Task: estimate the LAK on r2SCAN geometries result for a Ga atom (bonded to 5 O; 2.37 Å from the defect) at interstitial H (charge -1; as a hydroxyl; nearest metals Ga at 2.4 Å, Zn at 2.5 Å, Ga at 2.8 Å, In at 2.8 Å and Zn at 3.0 Å) in amorphous In-Ga-Zn oxide (In:Ga:Zn = 1:4:1) (remark: such values missed their lab check; a learned potential made the glass; metals trap two of the electrons, and in HSE06 such forms are almost never as stable as charge +1).
Answer: ⁷¹Ga NMR quadrupolar coupling parameter C_Q 15.5 MHz

Q: What does DD-r2SCAN give for the Co_Ga defect in monoclinic gallia (6-fold O-coordinated Ga site, mean distance 2.00 Å, total magnetic moment 0 μB for q = 0 and 1 μB for q = -1, metastable configuration for q = -1) (remark: the spin is unsure; a lower electronic state was found; a real capture probably passes through an excited state; such barriers missed their lab check, and real ones can be far lower)?
A: The ΔEb for electron capture, q = 0 (classical, from potential energy curves along the configuration coordinate) is 0.04 eV and the Marcus electron-capture barrier, q = 0 is 0.04 eV.